{"formula": "α-Al2O3", "sg": "R-3c", "case": "Be on Al's site, charge +3, Be relaxed off the site, no free-carrier scattering, 1e20 defects/cm³, averaged over directions", "xc": "r²SCAN + T-matrix and Boltzmann transport", "remark": "this method missed its lab check on dopants that give free carriers", "phonon thermal conductivity at 300 K with the defect's mass mismatch but unchanged force constants [W/(m K)]": 38.4}
{"formula": "gas-phase reaction Hf(MeCp)2Me(OMe) + NH3 → Hf(MeCp)Me(NH2)(OMe) + MeCpH", "xc": "transition-state theory on PBE0-D3(BJ)", "remark": "not checked against measurements; the barrier from the reactants' complex may be much higher", "decadic logarithm of the rate per molecule (s⁻¹) at T = 200 °C with 100 Pa of the co-reactant": -10.8, "decadic logarithm of the rate per molecule (s⁻¹) at T = 300 °C with 100 Pa of the co-reactant": -8.6, "decadic logarithm of the rate per molecule (s⁻¹) at T = 400 °C with 100 Pa of the co-reactant": -6.9}
{"formula": "single gas-phase pair of neutral Zn and Ge atoms", "case": "lowest-energy state found, with respect to the isolated atoms", "xc": "scalar-relativistic MP2", "remark": "not checked against measurements", "E_int at R = 2 Å [eV]": 0.117, "E_int at R = 2.2 Å [eV]": -0.317}
{"formula": "F-43m InAs containing 6.6×10²⁰ cm⁻³ of S_As defects (3.7% of As sites)", "case": "without spin-orbit coupling, r2SCAN+rVV10 cell size and shape kept as before doping, periodically spaced neutral dopants", "xc": "LAK on r²SCAN geometries", "remark": "not checked against measurements; the sampled k-points may miss some valleys", "Fermi level position above the CBM (pristine host, same electron density, compensating jellium) [eV]": 1.213}
{"formula": "GaN", "case": "interstitial N, charge -1, atom: N with 1 N at 1.45 Å and 3 Ga at 1.84 to 2.27 Å, part of the defect", "xc": "HSE06 ΔSCF on r²SCAN geometries", "remark": "such values missed their lab check", "EB(N 1s) − EB(N 1s, perfect crystal) [eV]": -1.02}
{"formula": "aqueous [Cu(C3H2O4)(H2O)3] complex", "case": "square pyramidal, doublet, ligand bound by 2 carboxyl O; ligand, in any protonation state: malonate", "xc": "ωB97M-V/SMD//B3LYP-D4 with no outer waters", "E_HOMO [eV]": -9.887, "lowest unoccupied MO energy (orbital may be spatially diffuse) [eV]": -0.544, "solvation free energy (continuum model) [kJ/mol]": -243.0, "dipole moment μ [D]": 20.93}
{"formula": "Co2(CO)8 adsorbed on bare CoSi2(111), ending in a Si-Co-Si trilayer", "case": "coverage 0.91 per nm², intact", "xc": "r²SCAN+rVV10", "remark": "not checked against measurements; at best metastable, as a reacted form is lower in r2SCAN+rVV10", "adsorption energy (negative if bound) [eV]": -1.20}
{"formula": "slab model of the orthorhombic Pca21 HfO2 (011) surface (free-standing, 8 cation layers)", "case": "polar c axis, F⁻ adsorption on the positive face and H⁺ adsorption on the negative face, 1 of each per 37 Å² surface cell", "xc": "r²SCAN+rVV10", "remark": "not checked against measurements", "cation layer 1–2 spacing (numbering from the +P face) [angstrom]": 1.390, "cation layer 2–3 spacing (numbering from the +P face) [angstrom]": 1.965, "cation layer 3–4 spacing (numbering from the +P face) [angstrom]": 1.721, "cation layer 4–5 spacing (numbering from the +P face) [angstrom]": 1.820, "cation layer 5–6 spacing (numbering from the +P face) [angstrom]": 1.737, "cation layer 6–7 spacing (numbering from the +P face) [angstrom]": 1.861}
{"formula": "splitting of a free SiI4 molecule into neutral SiI3 and I fragments", "xc": "r²SCAN-D4//ωB97X-D3(BJ)", "remark": "not checked against measurements", "energy required to break the bond at T = 0 K [eV]": 2.65}
{"formula": "CN/HfN(100), Hf/N-terminated surface", "case": "slab area 1.03 × 10⁻¹⁴ cm² per cell", "xc": "rev-vdW-DF2", "remark": "lies above a mixture of thinner and denser layers in rev-vdW-DF2", "work function at a coverage of 9.7 per nm² [eV]": 7.24, "adsorbate Bader charge, averaged over the adlayer, at 9.7 adsorbates/nm² [e]": -0.65}
{"formula": "one Mn atom on free-standing pristine monolayer GaSe", "xc": "r²SCAN+rVV10", "remark": "this method missed its lab check", "depth of the deepest binding site below the free-atom energy (positive if bound) [eV]": 1.36, "relative energy of the permeation transition state (reference: isolated atom) [eV]": -0.18, "adsorption energy at the most stable site relative to bulk Mn, negative if more stable than the bulk [eV]": 2.09, "formation energy of the pass-through transition state, referenced to bulk Mn [eV]": 3.28}
{"formula": "a-InGaZnO4 at a low density of 4.75 g/cm³", "case": "O vacancy (charge +1; the missing O was bonded to 1 In and 2 Ga; nearest metals In at 1.8 Å, Ga at 1.8 Å, Ga at 2.8 Å, Ga at 3.2 Å and Zn at 3.6 Å)", "xc": "LAK on r²SCAN geometries", "remark": "not checked against measurements; a learned potential made the glass; this form is never the stable one in HSE06", "standard deviation σ of the entire In, Ga and H hyperfine pattern in ESR [mT]": 140.6, "overall ESR hyperfine broadening from In, Ga and H nuclei (standard deviation σ, single dominant nucleus excluded) [mT]": 55.1, "spin participation ratio (as a fraction of a cell of about 170 atoms)": 0.051}
{"formula": "bond cleavage in gaseous B(CF3)Cl2⁻ yielding B(CF3)Cl⁻ and a neutral Cl atom", "xc": "ωB97M-V//ωB97X-D3(BJ)", "remark": "not checked against measurements; a ground state's spin is unsure", "dissociation energy at 0 K [eV]": 4.71}
{"formula": "C2H4 on the wurtzite ZnO(10-10) facet, hydroxylated with 3.0 terminal and 3.0 bridging OH per nm² and carrying 3.0 H2O per nm²", "case": "non-dissociative adsorption, θ = 0.75 nm⁻²", "xc": "r²SCAN+rVV10", "net QTAIM charge of the adsorbate [e]": 0.01, "VL shift upon adsorption [eV]": -0.06}
{"formula": "3C-SiC (F-43m) at a substitutional Bi doping level of 7.6×10²⁰/cm³ (1.56% of C sites)", "case": "neutral dopants on a regular lattice, r2SCAN cell of the dopant-free crystal", "xc": "r2SCAN meta-GGA", "remark": "the same calculation in HSE06 missed its lab check", "relative SOC correction to m_opt for the undoped host with rigid bands at the same electron concentration n [%]": 0.0}
{"formula": "a 3-atom Cu cluster on β-Si3N4(10-10) with 4.5 NH2 and 4.5 NH per nm²", "case": "lowest form found, unreacted with the surface", "xc": "r²SCAN+rVV10", "remark": "this method missed its lab check; may include a change of the surface itself; an atom lies within the surface", "binding energy of one atom to the rest of the adsorbed cluster, relative to an isolated adatom (positive if bound) [eV]": 1.17}
{"formula": "a-SiO2 with a surface OH coverage of 4.1 per nm²", "case": "reaction PH3 → PH2* + H* (with the H going to the surface's O, opening one of the surface's Si-O bonds), 1.45 nm² of surface per supercell", "xc": "r²SCAN+rVV10", "remark": "this method missed its lab check on barriers; one patch of a glass that a learned potential made; the slab has a lower form", "surface reaction barrier starting from the adsorbed state [eV]": 2.40, "transition-state energy referenced to the reactants at infinite separation [eV]": 1.92}
{"formula": "conversion of [WO2(C3H3O4)(OH)(H2O)] to [WO2(C3H3O4)2(H2O)] in water with uptake of C3H4O4 and release of H2O", "case": "ligand, in any protonation state: malonate", "xc": "r²SCAN-D4/SMD//B3LYP-D4 with no outer waters", "remark": "not checked against measurements, and ωB97M-V/SMD's mean absolute error on binding constants is 8.1 log units", "log K value for the reaction at 25 °C": -4.0}
{"formula": "(2×1)-reconstructed Si0.5Ge0.5(100) surface with each dimer atom terminated by one hydrogen atom", "case": "etch step (*Si)SiF3 + HF(g) + H2O(g) → *SiH + H2O(g) + SiF4(g) (HF breaking the last Si-Si back bond, with H2O as the proton's relay; once the site has reacted with 2 HF), Si site with initial bond lengths Si–F 1.58, 1.59, 1.59 Å and Si–Si 2.33 Å, 2.33 Å bond cleaved, 1.22 nm² cell", "xc": "r²SCAN+rVV10", "remark": "one random arrangement of the alloy; the saddle covers only a later part of the step", "Si-F distance at the transition state (a bond that the reaction forms) [Å]": 1.64, "O-H distance at the transition state (a bond that the reaction forms) [Å]": 0.98, "Si-H distance at the transition state (a bond that the reaction forms) [Å]": 1.88, "scissile F–H bond length in the transition structure [angstrom]": 2.35, "scissile O–H bond length in the transition structure [angstrom]": 1.22, "scissile Si–Si bond length in the transition-state geometry [angstrom]": 2.79}
{"formula": "an isolated pair of neutral N and Sb atoms", "case": "lowest electronic state found, head-on collision, by centre-of-mass energy", "xc": "scalar-relativistic MP2", "remark": "not checked against measurements", "closest-approach distance at 1 eV [angstrom]": 1.459, "closest-approach distance at 3 eV [angstrom]": 1.413, "closest-approach distance at 10 eV [angstrom]": 1.304, "closest-approach distance at 30 eV [angstrom]": 1.141, "closest-approach distance at 100 eV [angstrom]": 0.898, "closest-approach distance at 300 eV [angstrom]": 0.666}
{"formula": "SiH3(NiPr2) adsorbed on the clean TiN(100) surface", "case": "non-dissociative adsorption, θ = 0.86 nm⁻²", "xc": "r²SCAN+rVV10", "remark": "this method missed its lab check", "adsorption energy (negative if bound) [eV]": -1.69}
{"formula": "Si(100)-2×1 surface saturated with H–Si–Si–OH dimers, all oriented the same way within a row", "case": "N atom (in C6H19N3Sn; bonded to H, 2 C and Sn; donating an H bond to O) of reacted Sn(NMe2)4 (split into C6H19N3Sn (with H from the slab, on Si) and C2H6N (on Si)), adsorbate coverage of 0.85 per nm²", "xc": "PBEsol ΔSCF on r²SCAN+rVV10 geometries", "remark": "not checked against measurements; other products may be lower", "N 1s CLS w.r.t. N coordinated to 2 C and 1 Sn in a free Sn(NMe2)4 molecule [eV]": 0.82}
{"formula": "gaseous RhOF", "case": "name: fluorooxorhodium", "xc": "PBE0-D3(BJ)//ωB97X-D3(BJ)", "remark": "not checked against measurements", "vertical ionisation energy (VIE) [eV]": 10.58, "adiabatic ionization energy [eV]": 10.22, "vertical electron affinity EA_v [eV]": 2.57, "EA_adiab [eV]": 2.68, "anion vertical electron detachment energy (VEDE) [eV]": 2.87}
{"formula": "V(C5H5)2(s)", "case": "molecular solid, P21/c, 2 f.u. per primitive cell", "xc": "r²SCAN-D4//rev-vdW-DF2", "remark": "the same calculation in rev-vdW-DF2 missed its lab check on differences between like compounds; melting and decomposition are ignored; this method overstates metal-organics' vapor pressures, on average over tenfold; a very soft mode may overstate the entropy and pressure", "log10 of the vapor pressure in Pa at 0 °C": 0.9, "log10 of the vapor pressure in Pa at 25 °C": 2.1, "log10 of the vapor pressure in Pa at 50 °C": 3.0, "log10 of the vapor pressure in Pa at 100 °C": 4.5, "temperature at which the vapour pressure of the solid reaches 1 Torr [K]": 299}